Crystal & System & Theory & Remark & Forward barrier from the adsorbed state [eV] & Relative energy of the TS (separated reactants = 0) [eV] & Backward activation energy from the adsorbed product complex [eV] \\
\hline
(101) face of α-cristobalite (SiO$_{2}$) bearing 4.9 single silanols (≡Si–OH) per square nanometre & reaction O-AlMe2* + AcOH → O-AlMe(OAc)* + CH4 (co-reactant's ligand exchange; following O-H* + AlMe3 → O-AlMe2* + CH4; the grafted Al is bonded to one O and one OH of the surface), A$_{cell}$ = 1.63 nm² & r2SCAN+rVV10 & this method missed its lab check on barriers & 0.34 & -0.68 & 1.54 \\